First-principles data

[PBEsol+D3] InAl₂P₂As in P3m1, (112̄0) slab, film thickness 10.0 Å (remark: doubtful: it includes the strain energy of another functional's geometry): surface energy = 0.94 J/m²
[PW91] BaSrHfTiO₆ in Cm (remark: doubtful: it includes the strain energy of another functional's geometry): formation energy = -3.35 eV per atom
[r²SCAN+D3(BJ)] InSb2S4Cl in C2/m, sheet, 1 layer: cleavage energy = 0.45 J/m²
[LDA] MoSTe in P63mc, sheet, 1 layer (remark: doubtful): electron affinity = 3.56 eV
[PBE+D3(BJ)] Cu₂InGaO₄ in P3̄m1, neutral Li interstitial, 32-site supercell, all Δμ = 0 relative to the elemental phases (remark: doubtful: it includes the strain energy of another functional's geometry): formation energy = -0.37 eV
[LDA] ordered PbSe₀.₈Te₀.₂ in R3̄m, (112̄0) slab, film thickness 6.5 Å: work function = 4.57 eV
[GGA-PBE] RbCuTe in P4/nmm: formation energy = -0.47 eV per atom
[PBE+D3(BJ)] ordered Sn₀.₅Ge₀.₅ in F4̄3m: volume = 29.2 Å³ per atom
[GGA-PBEsol] HfTiO4 in Pmc21, (110) surface, 10.7 Å film: ionization potential = 7.41 eV
[optB86b-vdW] PtAgCuZn in Pmm2, (110) slab, film thickness 8.9 Å (remark: doubtful: it includes the strain energy of another functional's geometry): surface energy = 1.32 J/m²
[r²SCAN] xenotime yttrium phosphate, Ge-on-P substitution, substitution level 1/6: lattice constant a = 6.932 Å, lattice constant c = 6.102 Å, mean distance from the doped site to its 4 nearest neighbours = 1.739 Å, change in volume per atom = 2.405 %
[GGA-PBE] ordered Sn₀.₅Ge₀.₂₅Si₀.₂₅ in Pmm2: density of states within about 0.4 eV of the Fermi level = 0.120 states/eV per atom, shear modulus (Hill average) = 30.26 GPa, Young's modulus (Hill average) = 74.83 GPa, Poisson's ratio (Hill average) = 0.236, Vickers hardness (empirical estimate) = 4.569 GPa
[PBE+D3] LiHg₂Bi in Fm3̄m: density of states within about 0.4 eV of the Fermi level = 0.306 states/eV per atom
[r²SCAN+rVV10] Al₄P₂AsSb in Cm, (010) slab, film thickness 4.1 Å: ionization potential = 5.93 eV
[r²SCAN] zinc thioaluminate (ZnAl₂S₄) in Fd3̄m, neutral O interstitial, 28-atom supercell: largest shift of a host atom = 0.702 Å
[GGA-PBEsol] IrRh₅ in C2/m, (100) slab, film thickness 13.3 Å: calculated band gap = 0.00 eV
[r²SCAN] NaAu₂ in I4₁/amd, neutral antisite Au on the Na sublattice, -0.5% biaxial (001) strain, 24-atom supercell, Na-rich conditions: formation energy = 1.84 eV
[optB88-vdW] W₂MoGe₂Si₄ in Cm: density of states within about 0.4 eV of the Fermi level = 0.169 states/eV per atom
[MACE-MPA-0 (machine-learned potential)] Ta2NbMoCo12 in Imm2: shear modulus (Hill average) = 100.2 GPa, Young's modulus (Hill average) = 262.9 GPa, highest zone-centre vibration of the computed cell = 268.2 cm⁻¹, energy of mixing from TaNbCo6 and TaMoCo6 in the P-6m2 structure = -2.442 meV/atom, Poisson's ratio (Hill average) = 0.312, longitudinal speed of sound in a polycrystal = 5.817 km/s
[GGA-PBE] Ga₈P₃As₂Sb₃ in Pm, Se-on-Sb substitution (site 3 of 3), substitution level 1/6: lattice constant a = 7.159 Å, lattice constant b = 8.257 Å, lattice constant c = 7.114 Å, mean distance from the doped site to its 4 nearest neighbours = 2.640 Å, change in volume per atom = -0.236 %
[PW91] Ru₂Si in Pnma: density of states within about 0.4 eV of the Fermi level = 0.770 states/eV per atom
[r²SCAN] TaTiZnSi in Fmmm (remark: doubtful: it includes the strain energy of another functional's geometry): formation energy = -0.29 eV per atom
[LDA] InGaAl₂O₆ in P1: calculated band gap = 2.08 eV
[SevenNet-0 (machine-learned potential)] TiMoC in P3m1: volume = 12.8 Å³ per atom